First-principles data

P6/mmm YSi2(10-11) on P21/c TaON(100); r2SCAN+rVV10 (remark: this method failed a lab check: work of separation); work of separation W_sep 1.14 J/m²
TaVO₅(100) (Pnma) with an Al(100) (Fm3̄m) overlayer; r2SCAN+rVV10 (remark: this method failed a lab check: work of separation); work of separation W_sep 0.766 J/m²
Al₂O₃(0001) (R3̄c) with a SrSi₆N₈(010) (Imm2) overlayer; r2SCAN+rVV10; work of separation W_sep 2.09 J/m²; shortest nearest-neighbour distance across the interface 1.60 angstrom; interface dipole potential 0.840 eV
WC(101̄0) (P6̄m2) with a Cr₃C₂(001) (Pnma) overlayer; r2SCAN+rVV10; work of separation W_sep 5.91 J/m²; shortest nearest-neighbour distance across the interface 1.87 angstrom; ΔΦ (Cr₃C₂ relative to WC) -0.844 eV
YCu₅(101̄0) (P6/mmm) with a NbAs(103) (I4₁md) overlayer; r2SCAN+rVV10; work of separation W_sep 2.40 J/m²; shortest nearest-neighbour distance across the interface 2.22 angstrom; ΔΦ (NbAs relative to YCu₅) 1.44 eV
SbI₃(0001) (R3̄) with a Ge₂As₂Te₅(0001) (P3̄m1) overlayer; r2SCAN+rVV10; work of separation W_sep 0.255 J/m²; shortest nearest-neighbour distance across the interface 3.98 angstrom; interface dipole potential 0.127 eV
InF₃(011̄2) (R3̄c) with a Cr₂AlC(0001) (P6₃/mmc) overlayer, lattice match 2; r2SCAN+rVV10 (remark: this method failed a lab check: work of separation); work of separation W_sep 2.49 J/m²
AlN(101̄0) (P6₃mc) with a SiTe₂(101̄0) (P3̄m1) overlayer; r2SCAN+rVV10 (remark: this method failed a lab check: work of separation); work of separation W_sep 0.880 J/m²
MoO₂(100) (P2₁/c) with a NdB₆(111) (Pm3̄m) overlayer; r2SCAN+rVV10; work of separation W_sep 1.99 J/m²; shortest nearest-neighbour distance across the interface 1.47 angstrom; ΔΦ (NdB₆ relative to MoO₂) -0.116 eV
Fm-3m Pt(111) on F-43m NiMnSb(110), fit 4; r2SCAN+rVV10; work of separation W_sep 3.64 J/m²; shortest nearest-neighbour distance across the interface 2.53 angstrom; ΔΦ (Pt relative to NiMnSb) 1.32 eV
CuInTe₂(001) (I4̄2d) with a TiN(100) (Fm3̄m) overlayer; r2SCAN+rVV10 (remark: this method failed a lab check: work of separation); work of separation W_sep 0.768 J/m²
Nb₂GaC(0001) (P6₃/mmc) with a Pt₂Si(112) (I4/mmm) overlayer; r2SCAN+rVV10; work of separation W_sep 4.55 J/m²; shortest nearest-neighbour distance across the interface 2.53 angstrom; ΔΦ (Pt₂Si relative to Nb₂GaC) 0.540 eV
ScAlN₂(010) (Pmc2₁) [wurtzite (10-10)] with a HfO₂(001) (Pbca) overlayer; r2SCAN+rVV10; work of separation W_sep 2.24 J/m²; shortest nearest-neighbour distance across the interface 2.02 angstrom; interface dipole potential 2.05 eV
Ir(111) on SrMoO4(112) (scheelite structure); r2SCAN+rVV10 (remark: this method failed a lab check: a work of adhesion's change between two substrates); work of separation W_sep 0.770 J/m²; adhesion work (no more than twice the surface energy of the metal) 0.771 J/m²; angle of contact 137 deg
Pnma PdGe(111) on Pbam Y4C5(010), fit 2; r2SCAN+rVV10; work of separation W_sep 2.76 J/m²; shortest nearest-neighbour distance across the interface 2.10 angstrom; ΔΦ (PdGe relative to Y₄C₅) 1.44 eV
Cs₂S₃(110) (Cmc2₁) with an ErAs(100) (Fm3̄m) overlayer; r2SCAN+rVV10 (remark: this method failed a lab check: work of separation); work of separation W_sep 0.375 J/m²
Fm-3m Pt(100) on R-3m CuRhO2(01-12); r2SCAN+rVV10 (remark: this method failed a lab check: work of separation); work of separation W_sep 2.50 J/m²
P-3m1 PtSe2(0001) on I4/mmm Gd2BiO2(101), fit 2; r2SCAN+rVV10; work of separation W_sep 0.638 J/m²; shortest nearest-neighbour distance across the interface 2.87 angstrom; ΔΦ (PtSe₂ relative to Gd₂BiO₂) 2.75 eV
BeSe(110) (F4̄3m) with a MoSe₂(0001) (P6₃/mmc) overlayer; r2SCAN+rVV10; work of separation W_sep 0.232 J/m²; shortest nearest-neighbour distance across the interface 3.47 angstrom; interface dipole potential 0.0665 eV
I4/mcm Ta2B(001) on Fm-3m Pt(100); r2SCAN+rVV10; work of separation W_sep 6.90 J/m²; shortest nearest-neighbour distance across the interface 2.63 angstrom; ΔΦ (Ta₂B relative to Pt) -0.681 eV
NbBO₄(100) (I4₁/amd) with a Ni₃S₂(011̄2) (R32) overlayer; r2SCAN+rVV10 (remark: this method failed a lab check: work of separation); work of separation W_sep 1.25 J/m²
Ca₃VN₃(010) (Cmcm) with a TaN(101̄0) (P6̄2m) overlayer; r2SCAN+rVV10 (remark: this method failed a lab check: work of separation); work of separation W_sep 2.85 J/m²
RuSi(100) (P2₁3) with a BP(110) (F4̄3m) overlayer, lattice match 2; r2SCAN+rVV10; work of separation W_sep 2.46 J/m²; shortest nearest-neighbour distance across the interface 2.15 angstrom; interface dipole potential 0.807 eV
ThNi₂(101̄1) (P6/mmm) with a Co(101̄0) (P6₃/mmc) overlayer, lattice match 3; r2SCAN+rVV10; work of separation W_sep 3.35 J/m²; shortest nearest-neighbour distance across the interface 2.35 angstrom; ΔΦ (Co relative to ThNi₂) 1.47 eV